[PET-OMAD-S (machine-learned potential)] tetragonal Al5NbTi2 (I4/mmm, No. 139): elastic tensor component C44 = 97.74 GPa, VRH Poisson's ratio = 0.228, polycrystalline longitudinal elastic wave velocity vl = 7.033 km s⁻¹, S-wave velocity of the polycrystalline material = 4.174 km s⁻¹, θD^el = 550.4 K
[DFT (PBEsol)] cubic RuMoVTi (F-43m, No. 216): elastic tensor component C44 = 78.57 GPa, direction-averaged Drude plasma frequency = 5.996 eV, orientationally averaged ρλ figure of merit = 7.464 10⁻¹⁶ Ω m², VRH Poisson's ratio = 0.316, polycrystalline longitudinal elastic wave velocity vl = 6.487 km s⁻¹, S-wave velocity of the polycrystalline material = 3.365 km s⁻¹
[PET-OMat-S (machine-learned potential)] Al2S2Se (I41md): elastic tensor component C44 = 20.07 GPa, maximum zone-centre phonon frequency ω_max of the modelled cell = 487.1 1/cm, VRH Poisson's ratio = 0.215, polycrystalline longitudinal elastic wave velocity vl = 4.569 km s⁻¹, S-wave velocity of the polycrystalline material = 2.752 km s⁻¹, θD^el = 309.5 K
[DFT (PBEsol)] rhombohedral ordered Ga0.8Al0.2Sb0.4As0.6 (R3m, No. 160): elastic tensor component C44 = 31.53 GPa, VRH Poisson's ratio = 0.259, hardness (Vickers, empirical estimate) = 5.198 GPa, polycrystalline longitudinal elastic wave velocity vl = 4.547 km s⁻¹, S-wave velocity of the polycrystalline material = 2.594 km s⁻¹, θD^el = 293.0 K
[PET-MAD-S 1.6 (machine-learned potential)] tetragonal Al4GaAuSc (P4/mmm, No. 123): elastic tensor component C44 = 26.45 GPa, VRH Poisson's ratio = 0.333, polycrystalline longitudinal elastic wave velocity vl = 4.917 km s⁻¹, S-wave velocity of the polycrystalline material = 2.462 km s⁻¹, θD^el = 315.3 K
[PET-OMat-S (machine-learned potential)] hexagonal Ti4AsInN2 (P-6m2, No. 187): elastic tensor component C44 = 106.4 GPa, VRH Poisson's ratio = 0.262, polycrystalline longitudinal elastic wave velocity vl = 6.473 km s⁻¹, S-wave velocity of the polycrystalline material = 3.674 km s⁻¹, θD^el = 506.7 K
[PET-OMAD-S (machine-learned potential)] NbV2C2 (R-3m): elastic tensor component C44 = 87.85 GPa, VRH Poisson's ratio = 0.294, polycrystalline longitudinal elastic wave velocity vl = 7.517 km s⁻¹, S-wave velocity of the polycrystalline material = 4.062 km s⁻¹, θD^el = 609.2 K
[MACE-MPA-0 (machine-learned potential)] rhombohedral AlGaZn3O6 (R3m, No. 160): elastic tensor component C44 = 54.22 GPa, VRH Poisson's ratio = 0.358, polycrystalline longitudinal elastic wave velocity vl = 6.593 km s⁻¹, S-wave velocity of the polycrystalline material = 3.104 km s⁻¹, θD^el = 463.6 K
[SevenNet-0 (machine-learned potential)] tetragonal CuPt2Co (P4/mmm, No. 123): elastic tensor component C44 = 64.56 GPa, VRH Poisson's ratio = 0.366, polycrystalline longitudinal elastic wave velocity vl = 3.994 km s⁻¹, S-wave velocity of the polycrystalline material = 1.838 km s⁻¹, θD^el = 256.9 K
[PET-OMat-S (machine-learned potential)] hexagonal AlZrHf (P63/mmc, No. 194): elastic tensor component C44 = 60.61 GPa, VRH Poisson's ratio = 0.245, polycrystalline longitudinal elastic wave velocity vl = 4.752 km s⁻¹, S-wave velocity of the polycrystalline material = 2.761 km s⁻¹, θD^el = 334.4 K
[PET-OMat-S (machine-learned potential)] Sc3PtZn2 (P-3m1): elastic tensor component C44 = 33.32 GPa, VRH Poisson's ratio = 0.315, polycrystalline longitudinal elastic wave velocity vl = 4.582 km s⁻¹, S-wave velocity of the polycrystalline material = 2.379 km s⁻¹, θD^el = 300.2 K
[DFT (PBEsol)] cubic RuLaNaH6 (F-43m, No. 216): elastic tensor component C44 = 34.44 GPa, VRH Poisson's ratio = 0.258, polycrystalline longitudinal elastic wave velocity vl = 4.828 km s⁻¹, S-wave velocity of the polycrystalline material = 2.757 km s⁻¹, θD^el = 417.3 K